First-principles data

rhombohedral Ni₅Cu₃ (R3̄m, #166) by DFT (r2SCAN) (remark: metallic, and in good metals electrons carry most of the heat) => Pugh's ductility index (B/G) 2.38, longitudinal acoustic velocity 5.78 km/s, sound velocity vT (shear mode) 3.00 km/s, average sound velocity 3.36 km/s, characteristic Debye temperature Θ 452 K, minimum phonon thermal conductivity 1.3 W m⁻¹ K⁻¹
hexagonal Sm₇Rh₃ (P6₃mc, #186) by DFT (r2SCAN) => volume 27.1 Å3/atom